Calculated properties

Within r²SCAN+U, Bi$_2$NpO$_6$ (space group Pnnm, orthorhombic) is found to have a mean Bader basin volume V$_{Bader}$ of Bi of 20.3 Å^3, a mean Bader basin volume V$_{Bader}$ of Np of 14.6 Å^3 and a mean Bader basin volume V$_{Bader}$ of O of 16.1 Å^3.